Calculated properties

gas-phase dissociative electron attachment e⁻ + SbMe2(NEtMe) → SbMe(NEtMe) + CH3⁻ by r2SCAN-D4//ωB97X-D3(BJ) (remark: not checked against measurements) → thermochemical threshold energy at 0 K 2.32 eV
Ni(PF3)3 adsorbed on Al-terminated NiAl(100) by rev-vdW-DF2 (remark: this method missed its lab check; some starts fell apart, so it may be short-lived) → formation energy (against Ni(s), HF(g), PH3(g) and H2(g)) -7.36 eV
Si-C bond oxidation of Si(OH)F$_{2}$-CH$_{2}$SiH$_{3}$ (cluster model for SiC or SiCO) by aqueous HO$_{2}$⁻, 3 extra explicit H2O, [etchant] = 1 M, multistep oxidation pathway by PBE0-D3(BJ)/SMD//B3LYP-D4 (remark: this method missed its lab check; B3LYP-D4 and ωB97M-V disagree, so the saddle may be misplaced) → Gibbs energy barrier at 25 °C (largest rise from the reactants or any minimum reached first, even off the path) 98.5 kJ/mol, log10 of the Eyring rate per bond in s⁻¹ (25 °C, 1 mol/L of etchant) -4.5
the reaction 2 Ni(dmap)2(g) + 13 AlH(CH3)2(g) → Ni2Al3(s) + 4 Al(dmap)(CH3)2(g) + 6 Al(CH3)3(g) + 13/2 H2(g), dmap: 1-dimethylamino-2-propoxide by r2SCAN+rVV10//rev-vdW-DF2 (remark: this method missed its lab check, putting depositions too far uphill) → electronic reaction energy -18.02 eV, reaction free energy with each gas at 1 bar (200 °C) -16.97 eV, reaction free energy with each gas at 1 bar (300 °C) -16.83 eV, reaction free energy with each gas at 1 bar (400 °C) -16.69 eV